{"formula": "WC-type molybdenum phosphide", "xc": "PBE", "min. optical phonon freq. at Γ (imag. as negative) [1/cm]": 392.0}
{"formula": "Zn2SSe", "sg": "P3m1", "case": "uniaxial [11-20] strain of -0.75%", "xc": "PBE", "min. optical phonon freq. at Γ (imag. as negative) [1/cm]": 58.31}
{"formula": "NbHf2TaSi4", "sg": "Pmmm", "xc": "PET-MAD-S 1.6 (machine-learned potential)", "min. optical phonon freq. at Γ (imag. as negative) [1/cm]": -126.6}
{"formula": "ZnSc2SiO6", "sg": "P-6m2", "xc": "rigid-ion Morse (force field)", "min. optical phonon freq. at Γ (imag. as negative) [1/cm]": -66.13}
{"formula": "SnRh", "sg": "P63/mmc", "xc": "PET-OMat-S (machine-learned potential)", "min. optical phonon freq. at Γ (imag. as negative) [1/cm]": 135.9}
{"formula": "silver cobalt oxide", "sg": "R-3m", "case": "uniaxial [0001] strain of +1.5%", "xc": "CHGNet 0.3.0+D3(BJ) (machine-learned potential)", "min. optical phonon freq. at Γ (imag. as negative) [1/cm]": 52.51}
{"formula": "Hg6Mg2SeSTe6", "sg": "R3m", "xc": "PET-OMat-S (machine-learned potential)", "min. optical phonon freq. at Γ (imag. as negative) [1/cm]": 12.40}
{"formula": "tungsten disulfide", "sg": "P63/mmc", "case": "biaxially strained by -2% in the (0001) plane", "xc": "GFN1-xTB (tight binding)", "min. optical phonon freq. at Γ (imag. as negative) [1/cm]": 23.76}
{"formula": "GeYSbS4", "sg": "I-4m2", "xc": "PET-MAD-S 1.6 (machine-learned potential)", "min. optical phonon freq. at Γ (imag. as negative) [1/cm]": -196.8}
{"formula": "zinc-blende gallium arsenide", "sg": "F-43m", "case": "[110], [001] shear strain component = +4.5%", "xc": "PBEsol", "min. optical phonon freq. at Γ (imag. as negative) [1/cm]": 256.5}
{"formula": "Al4TeSe2S", "sg": "P3m1", "case": "[1-100], [0001] shear strain component = +2.25%", "xc": "PET-OMAD-S+D3(BJ) (machine-learned potential)", "min. optical phonon freq. at Γ (imag. as negative) [1/cm]": 13.00}
{"formula": "In4PAsSb2", "sg": "P3m1", "xc": "r2SCAN", "min. optical phonon freq. at Γ (imag. as negative) [1/cm]": 29.45}
{"formula": "ScInN2", "sg": "R3m", "xc": "PET-OMat-S (machine-learned potential)", "min. optical phonon freq. at Γ (imag. as negative) [1/cm]": 70.62}
{"formula": "Ge2NbZrO6", "sg": "P4/mmm", "xc": "SevenNet-0 (machine-learned potential)", "min. optical phonon freq. at Γ (imag. as negative) [1/cm]": -340.6}
{"formula": "TiHfSe4", "sg": "Pc", "xc": "SevenNet-0 (machine-learned potential)", "min. optical phonon freq. at Γ (imag. as negative) [1/cm]": 33.86}
{"formula": "InSbTe4", "sg": "Cmmm", "xc": "PBE", "min. optical phonon freq. at Γ (imag. as negative) [1/cm]": -61.95}
{"formula": "ZnLi6O4", "sg": "P42/nmc", "case": "biaxially strained by +1.5% in the (001) plane", "xc": "rigid-ion Morse (force field)", "min. optical phonon freq. at Γ (imag. as negative) [1/cm]": 148.8}
{"formula": "GaTa", "sg": "Cmmm", "xc": "MACE-MPA-0 (machine-learned potential)", "min. optical phonon freq. at Γ (imag. as negative) [1/cm]": 61.41}
{"formula": "Sn3SiO8", "sg": "R-3", "case": "+2.4% biaxial (0001) strain at constant perpendicular cell length", "xc": "PBEsol", "min. optical phonon freq. at Γ (imag. as negative) [1/cm]": 91.23}
{"formula": "SnCdSSe", "sg": "P4/mmm", "case": "in the PbSnSSe lattice", "xc": "MACE-MPA-0 (machine-learned potential)", "min. optical phonon freq. at Γ (imag. as negative) [1/cm]": -118.1}
{"formula": "CrMo5N6", "sg": "C2/m", "xc": "SevenNet-0 (machine-learned potential)", "min. optical phonon freq. at Γ (imag. as negative) [1/cm]": -87.69}
{"formula": "Ga3LuO6", "sg": "Cm", "xc": "SevenNet-0 (machine-learned potential)", "min. optical phonon freq. at Γ (imag. as negative) [1/cm]": 68.17}
{"formula": "ZnMg3O4", "sg": "Pm-3m", "case": "[001], [110] shear strain component = +0.75%", "xc": "PBEsol", "min. optical phonon freq. at Γ (imag. as negative) [1/cm]": 181.5, "average ε∞": 3.713, "zero-frequency electronic refractive index (directional average)": 1.927}
{"formula": "β-cristobalite SiO2", "sg": "I-42d", "case": "+1.5% biaxial strain in the (001) plane, other dimensions held", "xc": "PBE", "min. optical phonon freq. at Γ (imag. as negative) [1/cm]": 108.3, "average ε∞": 2.167, "zero-frequency electronic refractive index (directional average)": 1.472, "signed birefringence (nε − nω)": 0.000, "experimental value": "unstrained SiO2 (amorphous): electronic permittivity = 2.25; unstrained SiO2 (amorphous, fused quartz): refractive index = 1.46 (visible); unstrained SiO2 (quartz, P3121): size of the birefringence = 0.009 (approximate value)"}
{"formula": "GaInPAs", "sg": "Pmm2", "xc": "WC", "min. optical phonon freq. at Γ (imag. as negative) [1/cm]": 64.03}
{"formula": "Ni3P", "sg": "Pm-3m", "xc": "LDA", "min. optical phonon freq. at Γ (imag. as negative) [1/cm]": 141.7}
{"formula": "BiTaNa2O6", "sg": "Fm-3m", "case": "at p = 12 GPa", "xc": "PET-MAD-S 1.6+D3(BJ) (machine-learned potential)", "min. optical phonon freq. at Γ (imag. as negative) [1/cm]": -211.0}
{"formula": "WTiNa2O6", "sg": "P4/mmm", "xc": "PET-MAD-S 1.6 (machine-learned potential)", "min. optical phonon freq. at Γ (imag. as negative) [1/cm]": -172.8}
{"formula": "TiCdCu2S4", "sg": "I-42m", "case": "biaxially strained by -2.25% in the (110) plane", "xc": "PBEsol", "min. optical phonon freq. at Γ (imag. as negative) [1/cm]": 51.30}
{"formula": "AlBNAs", "sg": "P-6m2", "xc": "PET-OMat-S+D3(BJ) (machine-learned potential)", "min. optical phonon freq. at Γ (imag. as negative) [1/cm]": -127.1}
{"formula": "Mg4STe3", "sg": "P-4m2", "xc": "PET-OMat-S (machine-learned potential)", "min. optical phonon freq. at Γ (imag. as negative) [1/cm]": 44.58}
{"formula": "In5N2Sb2As", "sg": "C2", "xc": "PET-MAD-S 1.6 (machine-learned potential)", "min. optical phonon freq. at Γ (imag. as negative) [1/cm]": 54.19}